DFT results

We ran r²SCAN-D4//ωB97X-D3(BJ) on the gas-phase dissociative electron attachment e⁻ + Ni(MeCp) → Ni⁻ + MeCp (remark: not checked against measurements) and found that its E<sub>th</sub> (thermochemical, 0 K) is 1.64 eV. When Au_5 on O-terminated TiN(111), O filling every site of the next N layer (lowest form found, unreacted with the surface) is calculated with RPBE (remark: the same calculation in r2SCAN+rVV10 missed its lab check; a larger cell may hold a lower, longer shape; rests on an intact structure that is metastable against reacting with the surface; an idealized termination), the binding energy per atom relative to isolated adatoms (positive = bound) is 1.54 eV and the splitting energy into 3-atom + 2-atom adsorbed clusters is 1.79 eV. When the reaction O-SiH(NMe2)2* + H → O-SiH(NMe2)(NMeCH2)* + H2 (hydrogen abstraction by a radical; following O-H* + SiH(NMe2)3 → O-SiH(NMe2)2* + HNMe2; the grafted Si is bonded to one O of the surface) on α-cristobalite SiO<sub>2</sub>(101) with 4.9 Q3 silanols (single Si-OH) per nm² (1.63 nm² cell) is calculated with transition-state theory on HSE06-D3(BJ)//r²SCAN+rVV10 (remark: not checked against measurements), the lg(r/s⁻¹) per free surface site, gas → TS, 1 Torr, 100 °C is 4.1, the lg(r/s⁻¹) per free surface site, gas → TS, 1 Torr, 200 °C is 4.3, the lg(r/s⁻¹) per free surface site, gas → TS, 1 Torr, 300 °C is 4.5 and the lg(r/s⁻¹) per free surface site, gas → TS, 1 Torr, 400 °C is 4.6. When a Zn atom (bonded to 4 O; 2.83 Å from the defect) at an O vacancy (charge 0; the missing O was bonded to 1 In, 1 Ga and 2 Zn; nearest metals In at 1.6 Å, Zn at 1.8 Å, Ga at 2.3 Å, Zn at 2.8 Å and Ga at 3.4 Å) in melt-quenched amorphous InGaZnO<sub>4</sub> (quench rate 270 K/ps) is calculated with LAK on r²SCAN geometries (remark: such values missed their lab check; a learned potential made the glass), the ⁶⁷Zn quadrupolar coupling constant C_Q is 22.2 MHz. When Be_Al at the 180° domain wall parallel to (11-20) in hexagonal wurtzite AlN (the armchair inversion boundary, charge -1, one defect per 107 Å² of wall, wall moving held flat) is calculated with PBEsol on r²SCAN+rVV10 geometries (remark: not checked against measurements), the domain-wall motion barrier without the defect, for the same wall area is 1.873 eV. We ran PBEsol on HSE06 geometries on F at the O position paired with F at the O position in monoclinic HfO<sub>2</sub> (charge -1, spin 1/2, on the O site with 3 Hf at a mean 2.08 Å and the O site with 3 Hf at a mean 2.08 Å, about C1 symmetry, nucleus: Hf with 6 O at 2.03 to 2.39 Å and 1 F at 2.33 Å, 3.56 Å from the atom with the most spin) and found that its atomic spin population (Voronoi partitioning) is 0.013 electrons. We ran r²SCAN+rVV10 on the reaction Ge-H* + SiHCl3 → Ge-Cl* + SiH2Cl2 on Si0.5Ge0.5(100)-(2×1), with one H on each dimer atom (1.22 nm² cell) (remark: this method missed its lab check on barriers; one random arrangement of the alloy) and found that its activation barrier relative to the adsorbed state is 1.42 eV and its saddle-point energy relative to the isolated reactants is 1.10 eV. We ran RPBE ΔSCF on r²SCAN+rVV10 geometries on an O atom (in C6H5CoO; bonded to C, and to Ru of the surface) of reacted CoCp(CO)2 (split into C6H5CoO (on Ru) and CO (on Ru)) on adsorbate-free Ru(0001) (coverage 0.99 per nm²) (remark: its lab check passed, but had no case like this; other products may be lower) and found that its O 1s binding energy (referenced to the Fermi level, calibrated to one measured line) is 530.90 eV. We ran LAK on r²SCAN geometries on an O atom (bonded to 1 In and 3 Zn at 1.90 to 2.15 Å) in amorphous In-Zn oxide (In:Zn = 1:2) (defect-free, quenched sample 1) (remark: such values missed their lab check; a learned potential made the glass) and found that its C_Q (e²qQ/h) of ¹⁷O is -2.57 MHz. We ran r²SCAN on an O atom (bonded to 2 In and 2 Zn; 3.03 Å from the defect) at an O vacancy (charge 0; the missing O was bonded to 4 In; nearest metals In at 1.7 Å, In at 1.9 Å, In at 2.4 Å, In at 2.7 Å and In at 3.5 Å) in amorphous 4:1:1 indium-gallium-zinc oxide (remark: such values missed their lab check; a learned potential made the glass; the sign means little, as η is near 1) and found that its C_Q (e²qQ/h) of ¹⁷O is 3.77 MHz and its quadrupolar asymmetry parameter η<sub>Q</sub> is 0.92. When interstitial Na at the (111) extrinsic stacking fault in Si (Fd-3m) (charge +1, relative to its lowest site in the bulk) is calculated with PBEsol on rescaled r²SCAN geometries (VASP) (remark: not checked against measurements), the site energy ΔE for 4-fold Si coordination, 0.4 Å from the central plane of the planar defect is -0.020 eV and the site energy ΔE for 6-fold Si coordination, 3.1 Å from the central plane of the planar defect is -0.696 eV. We ran B2GP-PLYP-D3(BJ)//ωB97X-D3(BJ) on electron-impact cracking of Ti(CF<sub>3</sub>)Cl<sub>3</sub> gas to TiCl<sub>3</sub>⁺ + CF<sub>3</sub> + 2e⁻ (remark: not checked against measurements) and found that its E<sub>th</sub> (thermochemical, 0 K) is 10.85 eV. When gaseous CuCp(N2)⁺ (doublet, cation of: (cyclopentadienyl)(dinitrogen)copper) is calculated with ωB97X-D3(BJ) (remark: a structure keeps a stray imaginary mode), the shortest distance from the central copper atom to a ligand carbon atom is 2.245 Å, the maximum Cu–C distance (central atom to ligand) is 2.268 Å, the r(Cu-N) (center to ligand) is 1.944 Å and the θ(Cp-Cu-N) is 178 °. We ran unimolecular rate theory on ωB97M-V//PBE0-D3(BJ) on gaseous CH3Cl (10 Pa in 100 Pa of N2) (remark: this method missed its lab check on main-group rates) and found that its log10 of an upper bound on the total one-step unimolecular decomposition rate in s⁻¹ at 100 °C is -36.1, its log10 of an upper bound on the total one-step unimolecular decomposition rate in s⁻¹ at 200 °C is -25.8, its log10 of an upper bound on the total one-step unimolecular decomposition rate in s⁻¹ at 300 °C is -19.2 and its log10 of an upper bound on the total one-step unimolecular decomposition rate in s⁻¹ at 400 °C is -14.5. When gaseous Cu(NEt2) (name: (diethylamido)copper) is calculated with ωB97M-V//ωB97X-D3(BJ), the N 2p character of the orbital vacated on vertical ionization is 70 %, the H 1s character of the orbital vacated on vertical ionization is 16 %, the Cu 3d character of the orbital vacated on vertical ionization is 6 % and the root-mean-square radius of the orbital emptied on vertical ionisation is 1.6 Å. We ran r²SCAN on Ni vacancy in Ni5Al3 (Cmmm) (site of multiplicity 4 and symmetry ..2/m, with the a axis shorter than b) and found that its defect relaxation volume (128-site supercell) is -2.6 Å³. When Ru at the Pb position in macedonite (TiPbO<sub>3</sub>) (with the pure elements as reservoirs) is calculated with HSE06 (remark: a hybrid suits this metal reservoir poorly; not checked against measurements), the defect formation energy E^f for a mid-gap Fermi level is 2.32 eV, the ground-state defect charge for E<sub>F</sub> − E<sub>V</sub> = E<sub>g</sub>/2 is 0.00 e, the formation energy at the VBM for charge state +4 is -1.06 eV, the formation energy at the VBM for charge state +1 is 0.76 eV, the formation energy at the VBM for charge state 0 is 2.32 eV and the formation energy at the VBM for charge state -1 is 4.29 eV. We ran B2GP-PLYP-D3(BJ)//ωB97X-D3(BJ) on the gas-phase ion-pair formation e⁻ + ZrF4(CO) → ZrF4⁻ + CO⁺ + e⁻ (remark: not checked against measurements) and found that its E<sub>th</sub> (thermochemical, 0 K) is 13.79 eV. When the gas-phase dissociative electron attachment e⁻ + AlH2(hmds) → AlH(hmds)⁻ + H (hmds: bis(trimethylsilyl)amido) is calculated with ωB97M-V//ωB97X-D3(BJ) (remark: not checked against measurements), the E<sub>th</sub> (thermochemical, 0 K) is 2.26 eV. When a substrate-free ZrO<sub>2</sub> film 6 cation layers thick, cut parallel to the (010) plane of the monoclinic P21/c crystal (at -1.5% biaxial strain, bare) is calculated with HSE06 on r²SCAN+rVV10 geometries (remark: this method missed its lab check; the k-mesh can miss a band edge), the mean bulk-based ionization potential (IP) of the top and bottom surfaces is 9.01 eV. When a water molecule taken up intact or as two OH groups by an amorphous oxide of indium, gallium and zinc in the atomic ratio 10:1:1 (at a site beside a void where it rests at charge 0 as two hydroxyls, with O bonded to In at 2.12 Å, In at 2.14 Å, and O bonded to In at 2.12 Å, In at 2.18 Å, Fermi level at the conduction band minimum, against water vapour) is calculated with HISS (remark: a learned potential made the glass; not checked against measurements, and a related check on crystals missed; without dispersion; one site in one model), the E^f (q = 0) is -1.29 eV. We ran r²SCAN on W on Si's site in 4H-SiC (P63mc) (on the quasi-cubic site of Si, net spin 0 μB at charge +2 and 1 μB at charge +1) (remark: such values missed their lab check) and found that its emission FWHM at 0 K for electron capture in charge state +2 is 0.37 eV. We ran transition-state theory on RPBE//r²SCAN+rVV10 on the etch step CHF3(g) → CHF2 (on 1 Cu) + F (on 3 Cu) (CHF3 breaking its C-F bond) on clean (111) surface of copper (0.88 nm² cell) (remark: not checked against measurements) and found that its log10 of the pseudo-first-order rate constant in s⁻¹ per free site, from the gas at 1 Torr and 25 °C is -31.4, its log10 of the pseudo-first-order rate constant in s⁻¹ per free site, from the gas at 1 Torr and 250 °C is -16.3 and its log10 of the pseudo-first-order rate constant in s⁻¹ per free site, from the gas at 1 Torr and 600 °C is -7.9. We ran r²SCAN on N on the Si site in beta-Si<sub>3</sub>N<sub>4</sub> (charge +1, Cs symmetry) and found that its average distance between the defect N atom and 4 neighboring N atoms is 1.534 Å and its total spin magnetic moment is 0 μ_B. When the dissociation of Mo(N(CH<sub>3</sub>)<sub>2</sub>)4* into Mo(CH<sub>3</sub>NCH<sub>2</sub>)(N(CH<sub>3</sub>)<sub>2</sub>)3* and H* on Mo(110) with 11.4 preadsorbed Si atoms per nm² (1.75 nm² cell) is calculated with r²SCAN+rVV10//rev-vdW-DF2 (remark: the same calculation in rev-vdW-DF2 missed its lab check on clean surfaces' barriers; includes a transfer of charge that depends on the cell, and is probably overstated), the activation energy (E<sub>a</sub>) relative to the adsorbed reactant state is 0.58 eV. When CO-precovered Rh(111) (7.9 CO per nm²) with adsorbed C<sub>6</sub>H<sub>6</sub> (1.01 nm² cell) is calculated with RPBE//rev-vdW-DF2 (remark: the same calculation in rev-vdW-DF2 missed its lab check on clean surfaces; an adsorbed state may be short-lived), the ΔΔE_ads vs. clean surface (positive = weaker binding) is 1.60 eV. When thermal ALD of TiSi2 on Si-terminated C54-TiSi2(111) from Ti(CH3)2Cp2, then SiH3N(CH3)2 (doses: 10 Pa for 2 s then 100 Pa for 10 s, with 5 s purges) is calculated with a mean-field microkinetic model on r²SCAN+rVV10//rev-vdW-DF2 (worse than guessing on published processes) (remark: this model missed its lab check; the model has no sink for the precursor's carbon, so any that stays limits growth; saturation is unsure, as dense layers rebuild the surface; no growth of TiSi2, with solid SiC favoured; that may be false, as this functional puts deposition too far uphill), the net areal density of Si atoms added per cycle at 400 °C is 0.00 atoms/nm² and the net areal density of Ti atoms added per cycle at 400 °C is 0.00 atoms/nm². When V_O in a-In-Ga-Zn-O (In:Ga:Zn = 2:1:2) (161-atom sample no. 2, Fermi level at the conduction band minimum, against ½O2) is calculated with HISS (remark: a learned potential made the glass; not checked against measurements), the combined formation (lowest) and long-range migration energy, E<sub>f</sub> + E<sub>b</sub>, in the +2 charge state is 4.20 eV. When a 2-atom Al cluster on Pt(111) (lowest flat-lying form) is calculated with r²SCAN+rVV10 (remark: the program warned about an electronic state), the d<sub>min</sub>(Al-Al) in the cluster is 2.83 Å, the min. distance to a surface platinum atom is 2.40 Å, the Bader net charge on the supported cluster (positive = electron-deficient) is 2.96 e, the sum of the Hirshfeld spin moments of the cluster atoms is 0.0 μ_B and the adhesion energy relative to the free cluster frozen in its supported geometry (positive = bound) is 8.82 eV. When ZrNiH3 (Cmcm) (r2SCAN structure, axes a < c < b) is calculated with HSE06 + Boltzmann transport with a constant mean free path (remark: not checked against measurements), the transverse orbital magnetoresistance Δρ/ρ at Bλ = 100 T nm (averaged over three axes) is 0.54 %, the transverse orbital magnetoresistance Δρ/ρ at Bλ = 1000 T nm (averaged over three axes) is 20 %, the longitudinal orbital magnetoresistance Δρ/ρ at Bℓ = 100 T nm, averaged over three axes is 0.14 % and the longitudinal orbital magnetoresistance Δρ/ρ at Bℓ = 1000 T nm, averaged over three axes is 5.9 %. We ran transition-state theory on HSE06-D3(BJ)//r²SCAN+rVV10 with a ωB97M-V cluster correction on the etch step H(g) → H (on its neighbour Ge), with the surface's Ge-Ge parted (the first reaction of H• near the Ge-Ge back bond of (*Ge)2GeCl2; once the site has reacted with 1 Cl2) on Ge(100)-(2×1), with one Cl on each dimer atom (1.28 nm² cell) (remark: r2SCAN+rVV10 missed its lab check on barriers; a lower path may exist; another bond may react more easily; includes the strain of a crowded layer; semilocal DFT tends to lower or remove radicals' barriers; the saddle may be that of another motion) and found that its log10 of the pseudo-first-order rate constant in s⁻¹ per free site, from the gas at 1 Torr and 25 °C is 3.5, its log10 of the pseudo-first-order rate constant in s⁻¹ per free site, from the gas at 1 Torr and 250 °C is 4.3 and its log10 of the pseudo-first-order rate constant in s⁻¹ per free site, from the gas at 1 Torr and 600 °C is 4.8. We ran a collision-limit estimate on ωB97M(2)//PBE0-D3(BJ) on the gas-phase reaction Mg(tBu)Cl → MgCl + tBu (remark: not checked against measurements) and found that its common logarithm of an upper bound on the high-pressure-limit rate constant in s⁻¹ at 200 °C is -2.9, its common logarithm of an upper bound on the high-pressure-limit rate constant in s⁻¹ at 300 °C is 0.9 and its common logarithm of an upper bound on the high-pressure-limit rate constant in s⁻¹ at 400 °C is 3.6.